With HSE, we obtain for interstitial H in Cu3PSe4 (Pmn21) a (+1/-1) transition level above the valence band of 0.21 eV and a (+1/-1) transition level below the conduction band of 0.85 eV.

Calculations on rhombohedral ScSnO2 (R-3m) with r²SCAN yield a light transmittance τv of a 10 nm layer of 67 %.

Calculations on a Cr-on-In substitution in cubic ordered In0.75Al0.25As (P-43m) with HSE yield a FWHM at 300 K of the luminescence from electron capture by a centre of charge 0 of 0.26 eV.

With r2SCAN with HSE06 band edges, we obtain for a vanadium-on-Al substitution in kyanite (Al2SiO5) (P-1) (site 2i at 0.45 0.7 0.7) a (+2/+1) double donor level above the valence band of 1.31 eV, a (+2/+1) double donor level below the conduction band of 6.39 eV, a (+1/0) donor level above the valence band of 2.73 eV, a donor ionization energy (+1/0) of 4.97 eV, an acceptor ionization energy (0/-1) of 5.12 eV and a (0/-1) acceptor level below the conduction band of 2.58 eV.

With r2SCAN+rVV10, we obtain for C2H3K2O5P (P21/c) (at 300 K) a median mean free path of heat-carrying phonons of 8.0 nm and a median relaxation time of heat-carrying phonons of 3.3 ps.

With r2SCAN+rVV10, we obtain for tetragonal BaZrAs (P4/nmm) a Zr quadrupolar asymmetry parameter ηQ of 0.03.

With r2SCAN+rVV10, we obtain for rhombohedral PuCl2F (R3m) an electron DOS mass mde of 19 m₀, an effective density of states at the conduction band edge at 300 K of 2.1e+21 per cm³, an energy offset to the CBM of the other spin channel of 1.58 eV, an effective hole mass of 26 m₀, a m*_DOS,h of 11 m₀ and an effective valence band density of states (300 K) of 9.6e+20 per cm³.

With r2SCAN with HSE06 band edges, we obtain for an O interstitial in monoclinic Li5TaO5 (C2/m) (in the growth that favours it most) a defect formation energy ΔHD,q (q = +2, EF = EV) of 0.24 eV.